Crystal & Symmetry & System & Functional & Remark & Surface energy per unit area [J/m2] \\
\hline
Co$_2$WTi$_3$O(110) surface & Fd$\bar{3}$m, #227 & - & r²SCAN & - & 2.65 \\
In8As7NS32 & P-4 & (101) surface & r²SCAN+rVV10 & perhaps lowered by a distortion & 0.48 \\
Ta$_4$Bi$_5$AgO$_{18}$(111) surface & Pmc2$_1$, #26 & - & r²SCAN & - & 0.95 \\
Y$_2$O$_2$(CO$_3$) (yttrium oxycarbonate) & C2/c, #15 & (20$\bar{1}$) surface & r²SCAN & may be polar & 1.16 \\
Li2Mg3Ni & P-3m1 & (0001) surface, no spin & r²SCAN & - & 0.73 \\
W$_2$PtN$_3$(10$\bar{1}$2) surface & P$\bar{6}$m2, #187 & - & r²SCAN & - & 2.68 \\
RaNbO3 & P63/mmc & (10-11) surface & r²SCAN+rVV10 & - & 1.20 \\
V$_4$NbMg$_4$P$_{15}$O$_{48}$(001) surface & P1, #1 & - & r²SCAN+U & - & 0.90 \\
LaPd4B & P6/mmm & (10-11) surface & r²SCAN & - & 1.43 \\
CeGeAsO$_6$(2$\bar{1}$$\bar{1}$2) surface & P312, #149 & - & r²SCAN & - & 1.06 \\
Al$_4$Fe$_3$(40$\bar{3}$) surface & C2/m, #12 & - & r²SCAN & - & 1.84 \\
Ga$_4$Pt$_3$Cs(001) surface & P4/mmm, #123 & - & r²SCAN & - & 0.29 \\
Y$_2$CsTe$_3$(01$\bar{1}$1) surface & P$\bar{3}$m1, #164 & - & r²SCAN+rVV10 & - & 0.53 \\
NiSr$_2$O$_4$(001) surface & Pnma, #62 & - & r²SCAN & - & 0.72 \\
Nb$_3$TaCd$_4$O$_{14}$(10$\bar{1}$7) surface & R$\bar{3}$m, #166 & - & r²SCAN & - & 1.30 \\
PdY$_2$(001) surface & Pnma, #62 & - & r²SCAN & - & 1.06 \\
Ba3HfSn2O9 & P4/mmm & (100) surface & r²SCAN & - & 1.21 \\
wolframite-type MgWO4 & P2/c & (010) surface & r²SCAN & - & 0.66 \\
VTi$_6$CaN$_8$(100) surface & Fm$\bar{3}$m, #225 & - & r²SCAN & - & 1.20 \\
PaVO5 & P21/c & (100) surface & r²SCAN & - & 0.80 \\
GaEu$_3$O(001) surface & I4/mcm, #140 & - & r²SCAN & - & 0.73 \\
LaCu3 & Cmcm & (010) surface & r²SCAN & - & 0.65 \\
Mo3Ni20B6 & Fm-3m & (100) surface, no spin & PBEsol & - & 2.97 \\
Cu$_2$Zr$_2$As$_3$(01$\bar{1}$8) surface & R$\bar{3}$m, #166 & - & r²SCAN & - & 0.63 \\
Cu$_3$Ca(10$\bar{1}$1) surface & R$\bar{3}$m, #166 & - & r²SCAN & - & 1.01 \\
AlRu$_2$Si(110) surface & Fm$\bar{3}$m, #225 & - & r²SCAN & - & 2.26 \\
Ga$_2$Gd(11$\bar{2}$2) surface & P6/mmm, #191 & - & r²SCAN & - & 1.25 \\
RuCoSc$_2$(111) surface & Fm$\bar{3}$m, #225 & - & r²SCAN & - & 1.93 \\
TaTi$_3$O$_3$N(20$\bar{2}$1) surface & P$\bar{6}$2m, #189 & - & r²SCAN & - & 1.97 \\
Rh$_2$LaP$_2$(101) surface & P4/nmm, #129 & - & r²SCAN & - & 1.03 \\
Pd$_7$AgO$_{12}$(101) surface & P2/m, #10 & - & r²SCAN+U & perhaps lowered by a distortion & 1.07 \\
InMo$_3$(100) surface & Pm$\bar{3}$n, #223 & - & r²SCAN & - & 2.25 \\